Simulation summary

compound  space group  theory  remark  formation energy [eV/atom]
Ti2HfO5  Cm  DFT (PBEsol)  -  -3.1
AuNi4Er  F-43m  r2SCAN meta-GGA  doubtful: it includes the strain energy of another functional's geometry  -0.3
GaInPSb  R3m  DFT (PBE)  -  -0.2
RhFeGe  P-62m  DFT (PBEsol)  -  -0.2
BiAlO3  R3  DFT (PBE)  doubtful: it includes the strain energy of another functional's geometry  -1.9
YSc6AlN8  Pmm2  MACE-MPA-0 (machine-learned potential)  -  -1.8
VTiO4  I-4m2  vdW-DF  -  -3.0
SnGe2SiO8  P2  DFT (PBEsol)  -  -1.9
GeBiSbS4  I-4m2  DFT-LDA  -  -0.2
Ni2Ru3CoSi3  I-4m2  AM05  doubtful: it includes the strain energy of another functional's geometry  0.0
Pb4S2SeTe  R3m  MACE-MPA-0 (machine-learned potential)  -  -0.5
PtBi2  P31m  DFT (PBE)  -  -0.2
AgGaSeTe  R3m  DFT-LDA  -  0.0
AlIn5Cu3  P3m1  DFT (PBE)  doubtful: it includes the strain energy of another functional's geometry  0.1
Sn8Pd5Au3  Pm  LDA+SOC  doubtful: it includes the strain energy of another functional's geometry  -0.4
CuMn2Ba2O5  Cmmm  PBE+U  -  -2.1
RuPd  R-3m  DFT (PBEsol)  doubtful: it includes the strain energy of another functional's geometry  0.2
Cr7Tm3Si2  P63/mmc  DFT (PBE)  -  0.0
BaAl2HfO6  P4/mmm  BLYP  doubtful: it includes the strain energy of another functional's geometry  -3.1
HfTa2C3  P-3m1  DFT (PBEsol)  -  -0.8
RuPdNi2Ge4  Pm  DFT-LDA  -  -0.4
AlInO3  R32  DFT-LDA  doubtful: it includes the strain energy of another functional's geometry  -2.5
PbSi7C8  P3m1  DFT-LDA  -  0.1
SnSiO4  C2221  MACE-MPA-0 (machine-learned potential)  -  -2.2